Simulation summary

Calculations on tetragonal Ga$_2$MgGeN$_4$ (space group I$\bar{4}$2m) with DFT-r2SCAN yield a cell volume per atom of 11.5 A^3/atom.
Calculations on interstitial Au in HfSiO4 (space group I41/amd) with the study of a defect (r²SCAN, against HSE06's band edges) yield an E$_f$(defect) at E$_F$ = (E$_V$ + E$_C$)/2 for the most favorable chemical potentials of 7.28 eV and a mid-gap formation enthalpy ΔH$_f$ of the Au interstitial (Δμ_Au = 0 relative to the element) of 7.28 eV.
With DFT-r2SCAN, we obtain for the orthorhombic MoW (001) surface (space group Cmme) (remark: on (001), with the saddle 0.32 eV below the gas) a dissociative adsorption barrier of gas-phase H$_2$O (r2SCAN) of 0.00 eV.
Calculations on tetragonal Cu$_4$Ca$_3$SrN$_4$ (space group P$\bar{4}$2m) with DFT-r2SCAN yield a magnetic moment per atom of 0.00 Bohr magnetons per atom.
Calculations on rhombohedral Ga$_2$InO$_4$F (space group R$\bar{3}$m) (anion: F) with r²SCAN+rVV10 yield a ΔE$_{hydrolysis}$ (to HF) of 0.26 eV per H₂O.
With DFT-r2SCAN, we obtain for V3Re4N5 (space group P-6m2) a heat of formation of -0.73 eV atom⁻¹.
Calculations on cubic GdNaRb$_2$H$_6$ (space group Fm$\bar{3}$m) with DFT-r2SCAN yield a cell volume per atom of 18.8 A^3/atom.
With r²SCAN+rVV10, we obtain for rhombohedral ZrY$_2$RbO$_2$N$_2$ (space group R$\bar{3}$m) a magnetic moment per atom of 0.00 Bohr magnetons per atom.